{"compound": "reaction MoBr4(g) + 1/2 Si2H6(g) → Mo(s) + SiBr4(g) + 3/2 H2(g)", "method": "CCSD(T) with measured sublimation enthalpies", "ΔHr at 298 K [eV]": -3.20}
{"compound": "single Fe atom on suspended single-layer 1H-TaS₂ with one V_S in the top face", "system": "at the highest point of the minimum-energy path through the sheet", "method": "rev-vdW-DF2", "sheet deformation energy [eV]": 1.80}
{"compound": "amorphous Si₃₆N₂₂C₂₈H₅₄ (SiCN:H, [H] = 39 at.%)", "system": "reaction Si-C + HBr → Si-Br + H-C of one molecule with one Si-C bond, at one 1.89 Å bond picked for a low transition state, with the attacked Si bonded to 1 H, 2 N and 1 C, and the leaving C to 1 H and 3 Si at angles of 99°, 112° and 124° to the bond", "method": "r2SCAN+rVV10", "remark": "not checked against measurements; the glass is a bond-switching model", "energy of the pre-reaction complex relative to the gas-phase molecule and the bare glass [eV]": -0.49}
{"compound": "H-transfer step from adsorbed HCN to the Ru(101̄1) surface, HCN* → CN* + H*", "method": "harmonic transition-state theory on optB88-vdW//rev-vdW-DF2", "remark": "the same calculation in rev-vdW-DF2 missed its lab check on barriers", "base-10 logarithm of the forward reaction rate constant in s⁻¹ at 200 °C": 8.3, "base-10 logarithm of the forward reaction rate constant in s⁻¹ at 300 °C": 9.2, "base-10 logarithm of the forward reaction rate constant in s⁻¹ at 400 °C": 9.8, "log10 of the reverse reaction rate per site in s⁻¹ at unit coverages and 300 °C": 5.7, "log10 of the reactive uptake coefficient per gas-surface collision at T = 300 °C": 0.0}
{"compound": "monoclinic ordered Hf₀.₅Zr₀.₅O₂", "space_group": "Pc", "system": "iron dopant on a hafnium site (FeHf), polar orthorhombic polymorph, (001) planes occupied alternately by hafnium and zirconium, defect with net charge -1, electron spin 5/2 and symmetry close to C1", "method": "r2SCAN on HSE06 geometries", "spin population summed over all Fe atoms [electrons]": 4.20, "spin population summed over all Hf atoms [electrons]": 0.02, "spin population summed over all O atoms [electrons]": 0.76, "spin population summed over all Zr atoms [electrons]": 0.03}
{"compound": "(110)-oriented MgF₂ surface", "system": "reaction Mg* + 2 F* + 2 Hhfac(g) → Mg vacancy + Mg(hfac)2(g) + 2 HF(g) at a top Mg atom (originally bonded to 5 F), in-plane supercell area: 1.58 nm2", "method": "HSE06-D3(BJ)//r2SCAN+rVV10", "remark": "r2SCAN+rVV10 missed its lab check on which materials etch", "energy change of the overall reaction per etched atom [eV]": 4.04}
{"compound": "isolated neutral P–Co diatomic system", "system": "lowest state found, E(AB) − E(A) − E(B)", "method": "scalar-relativistic Hartree-Fock", "remark": "not checked against measurements", "V(r = 0.2 Å) [eV]": 7741.9, "V(r = 0.25 Å) [eV]": 4907.9, "V(r = 0.3 Å) [eV]": 3203.3, "V(r = 0.35 Å) [eV]": 2176.5, "V(r = 0.4 Å) [eV]": 1519.8, "V(r = 0.45 Å) [eV]": 1090.0}
{"compound": "CoCp(CO)2 adsorbed on amorphous Al2O3 with 7.2 OH per nm²", "system": "coverage 0.90 × 10¹⁴ cm⁻², molecular state", "method": "r2SCAN+rVV10", "remark": "not checked against measurements; one small patch, and a learned potential made the glass; the surface is metastable, as it has a lower form", "adsorption energy (negative if bound) [eV]": -0.91}
{"compound": "alpha-quartz SiO2", "space_group": "P3221", "system": "B on Si's site next to P on Si's site, charge -1, spin 1/2, about C1 symmetry, nucleus: O with 1 B at 1.49 Å and 1 P at 1.60 Å, 1.6 Å from the atom with the most spin", "method": "hybrid DFT (HSE06)", "remark": "this charge is never the stable one", "¹⁷O Fermi contact term [MHz]": -92.4, "oxygen-17 anisotropic hyperfine constant b, defined by A∥ = a + 2b [MHz]": -35.0, "¹⁷O quadrupolar coupling constant CQ [MHz]": -6.75, "asymmetry of the EFG tensor": 0.47, "∫(ρ↑ − ρ↓) dV over the atom's Voronoi cell [electrons]": 0.189, "atomic s spin population ρs (PAW sphere) [electrons]": 0.011}
{"compound": "wurtzite GaN with 8.33% Lu on the cation sublattice", "system": "(0001) film, -2% biaxial strain, one Ga₄₄Lu₄N₄₈ SQS", "method": "DFT (PBEsol)", "remark": "not checked against measurements", "electromechanical coupling coefficient k_t² [%]": 1.0}
{"compound": "dissociation of gas-phase WHF₂⁺ into WF₂⁺ and H", "method": "ωB97M-V//ωB97X-D3(BJ)", "remark": "not checked against measurements", "ΔE of dissociation at 0 K [eV]": 2.96}
{"compound": "reaction Al(MeCp)I2* → AlI2* + (MeCp)* on Al/Sc-terminated Al3Sc(111)", "method": "harmonic transition-state theory on RPBE//rev-vdW-DF2", "base-10 logarithm of the forward reaction rate constant in s⁻¹ at 200 °C": 10.9, "base-10 logarithm of the forward reaction rate constant in s⁻¹ at 300 °C": 11.2, "base-10 logarithm of the forward reaction rate constant in s⁻¹ at 400 °C": 11.4, "log10 of the reverse reaction rate per site in s⁻¹ at unit coverages and 300 °C": 8.2, "log10 of the reactive uptake coefficient per gas-surface collision at T = 300 °C": -0.2}
{"compound": "lead interstitial in amorphous InGaZnO₄", "system": "total charge +2, EF halfway between the band edges, sample mean over cells with the metal at each cell's lowest-energy site", "method": "DD-PBE0 on r2SCAN geometries", "remark": "not checked against measurements; a learned potential made the glass", "solution energy relative to a free lead atom [eV]": -4.84}
{"compound": "wurtzite GaN", "space_group": "P6₃mc", "system": "arsenic dopant on a nitrogen site adjacent to the hydrogen interstitial (As_N–Hᵢ), charge +1, atom: N with 1 H at 1.03 Å and 3 Ga at 1.97 to 1.98 Å, 1.0 Å from the defect", "method": "PBEsol ΔSCF on r2SCAN geometries", "remark": "such values missed their lab check", "N 1s core-level binding energy shift from the defect-free crystal [eV]": 0.99}
{"compound": "an isolated pair of neutral Mn and Zr atoms", "system": "lowest electronic state found, relative to the separate atoms", "method": "scalar-relativistic ωB97M-V", "remark": "not checked against measurements", "V(r = 0.6 Å) [eV]": 924.1, "V(r = 0.7 Å) [eV]": 528.2, "V(r = 0.8 Å) [eV]": 294.2, "V(r = 0.9 Å) [eV]": 167.5, "V(r = 1 Å) [eV]": 97.45, "V(r = 1.1 Å) [eV]": 57.09}
{"compound": "the gas-phase reaction SiH3OCH(CH3)2 → SiHOCH(CH3)2 + H2", "method": "r2SCAN+rVV10//PBE0-D3(BJ)", "remark": "not checked against measurements", "reaction enthalpy at 298 K [kJ/mol]": 190.0}
{"compound": "a-Ta₂O₅ with an OH site density of 4.7 sites/nm²", "system": "reaction [C2H3O2]H* + Hf(NMe2)4 → [C2H3O2]Hf(NMe2)3* + HNMe2 (Hf(NMe2)4 = tetrakis(dimethylamido)hafnium) at a full inhibitor layer of acetic acid (bound by AcOH + OH* → C2H3O2* + H2O; 3.9 per nm²), 1.27 nm² surface unit cell, gas-phase pressure of 10 Pa", "method": "transition-state theory on rev-vdW-DF2//r2SCAN+rVV10", "remark": "not checked against measurements; an upper limit; one patch of a glass that a learned potential made; the slab has a lower form; with estimated vibrations", "log10 of the site-normalized net reaction rate in s⁻¹ at 150 °C, with competing channels neglected": 4.1, "log10 of the site-normalized net reaction rate in s⁻¹ at 250 °C, with competing channels neglected": 4.1, "log10 of the site-normalized net reaction rate in s⁻¹ at 350 °C, with competing channels neglected": 4.0}
{"compound": "short-circuited W(110)/Hf₀.₅Zr₀.₅O₂(001)/W(110) capacitor with a polar Pca2_1 film", "system": "down-polarized monodomain film of 8 cation planes, chemically ordered, abrupt contacts, mismatch taken up by straining the bcc W, cubic fluorite as the zero of P, top contact with a complete Al layer replacing the outermost cations and 1/2 O missing per cation replaced", "method": "LDA on r2SCAN+rVV10 geometries", "remark": "the same calculation in HSE06 missed its lab check", "electron Schottky barrier height with polarization pointing away from the interface [eV]": 2.02, "electron barrier height for polarization directed toward the interface [eV]": 1.64, "p-type SBH (polarization away from the interface) [eV]": 2.00, "hole Schottky barrier height with polarization pointing toward the interface [eV]": 2.38}
{"compound": "vapor-phase ligand metathesis of RhCl(CO)₂ with AlH(CH₃)₂ giving RhH(CO)₂ and Al(CH₃)₂Cl", "method": "ωB97X-D3(BJ)", "ΔS_rxn at 298 K and 1 bar [J/(mol K)]": 8.4, "ΣZPE(products) − ΣZPE(reactants) [kJ/mol]": 0.9}
{"compound": "amorphous InGaZnO4", "system": "O atom (bonded to 2 In and 1 Ga; 3.65 Å from the defect) at interstitial H (charge +1; as a hydroxyl; nearest metals In at 2.3 Å, Ga at 2.4 Å, In at 2.5 Å, Ga at 2.6 Å and Ga at 2.9 Å)", "method": "LAK on r2SCAN geometries", "remark": "such values missed their lab check; a learned potential made the glass", "¹⁷O QCC (C_Q) [MHz]": 3.74}
{"compound": "W", "space_group": "Im-3m", "system": "W vacancy at the 1/2⟨111⟩ screw dislocation, Burgers vector 1/2⟨111⟩, line along ⟨111⟩, one defect per 8.2 Å of line", "method": "DFT (PBEsol)", "distance of the lowest-energy site from the dislocation core centre [Å]": 1.5, "excess Voronoi cell volume at its preferred segregation site in the solute-free core [%]": 3.4}
{"compound": "amorphous InGaZnO_x (In/Ga/Zn molar ratio 1/3/6)", "system": "Ga atom (bonded to 4 O at 1.84 to 1.87 Å), quenched structure 1, no defects", "method": "LAK on r2SCAN geometries", "remark": "such values missed their lab check; a learned potential made the glass", "gallium-71 quadrupolar coupling C_Q [MHz]": 12.5}
{"compound": "rocksalt MgO with 4 Mg replaced by Be in a supercell of 16 formula units", "system": "one quasi-random cell, (001) film clamped to the lattice of VN, space group P1, pseudocubic axes a ≤ b", "method": "DFT-LDA", "remark": "not checked against measurements; includes local shifts around the defects", "mean Mg polar displacement ⟨ua⟩ [Å]": 0.033, "average polar displacement of Mg along b [Å]": 0.037, "mean Mg polar displacement ⟨uc⟩ [Å]": 0.078, "polarization P from ionic displacements and formal charges [μC/cm²]": 47.4}
{"compound": "the gas-phase ion-pair formation e⁻ + AlH2Et → AlHEt⁺ + H⁻ + e⁻", "method": "CCSD(T)//ωB97X-D3(BJ)", "remark": "not checked against measurements", "0 K thermochemical limit for the reaction [eV]": 9.40}
{"compound": "trigonal Ni₂Al₃", "space_group": "P3̄m1", "system": "nickel vacancy (VNi)", "method": "DFT (r2SCAN)", "remark": "this method missed its lab check on diffusion in compounds", "migration barrier in the basal plane [eV]": 2.59, "sum of defect formation energy and basal-plane migration barrier, stoichiometric crystal at 300 °C [eV]": 3.41, "migration barrier along c [eV]": 2.72, "c-axis diffusion activation energy Q, E_f + Em, stoichiometric composition at 300 °C [eV]": 3.54}
{"compound": "adlayer of EtCp on Si-terminated IrSi(011) (axes b < a < c)", "system": "periodic surface cell of 1.57 square nanometres", "method": "rev-vdW-DF2", "electron work function at a surface coverage of 2.5 nm⁻² [eV]": 4.14, "mean atoms-in-molecules (Bader) net charge per adsorbate at 2.5 per square nanometre [e]": -1.16, "electron work function at a surface coverage of 3.2 nm⁻² [eV]": 4.20, "mean atoms-in-molecules (Bader) net charge per adsorbate at 3.2 per square nanometre [e]": -0.95, "electron work function at a surface coverage of 3.8 nm⁻² [eV]": 4.27, "mean atoms-in-molecules (Bader) net charge per adsorbate at 3.8 per square nanometre [e]": -0.69}
{"compound": "gas-phase ion-pair formation e⁻ + SiMe2(OiPr) → SiMe2⁻ + OiPr⁺ (rearranged) + e⁻", "method": "B2GP-PLYP-D3(BJ)//ωB97X-D3(BJ)", "remark": "not checked against measurements", "0 K thermochemical limit for the reaction [eV]": 9.10}
{"compound": "gas-phase dissociative ionization e⁻ + HfCpF2 → HfF2⁺ + Cp + 2 e⁻", "method": "ωB97M-V//ωB97X-D3(BJ)", "remark": "not checked against measurements", "0 K thermochemical limit for the reaction [eV]": 12.03}
{"compound": "clean Si(001)-2x1", "system": "reaction H2Se(g) → SeH* + H* (dissociative adsorption) at neighbouring atoms of two dimers in one row (bare Si and bare Si), 2.36 nm² simulation cell", "method": "rev-vdW-DF2//r2SCAN+rVV10", "remark": "not checked against measurements; a state with two lone dangling bonds may have a lower, spin-polarized form", "ΔE_rxn from the separated reactants to the product [eV]": -2.21}
{"compound": "isolated neutral Ar–Zr diatomic system", "system": "state: lowest found, ratio: interaction energy / unscreened nuclear repulsion energy", "method": "scalar-relativistic r2SCAN", "remark": "not checked against measurements", "screening function at r = 0.6 Å": 0.0446, "screening function at r = 0.7 Å": 0.0325, "screening function at r = 0.8 Å": 0.0240, "screening function at r = 0.9 Å": 0.0175}
{"compound": "clean (100) surface of Si₀.₅Ge₀.₅ with p(2×2) ordering of buckled dimers", "system": "reaction Ge2H6 → GeH2(GeH3)* + H*, 1.22 nm² periodic slab model", "method": "rev-vdW-DF2//r2SCAN+rVV10", "remark": "not checked against measurements; one random arrangement of the alloy", "E(adsorbed products) − E(separated reactants) [eV]": -1.81}
{"compound": "(CH₃)₂NNH₂ on β-Mo₂N(001) with both Mo and N atoms in the terminating layer", "method": "RPBE//rev-vdW-DF2", "remark": "the same calculation in rev-vdW-DF2 missed its lab check", "adsorption energy E_ads (negative = bound) [eV]": -0.53, "E_form (ref. CH₄(g), NH₃(g), H₂(g)) [eV]": 3.38}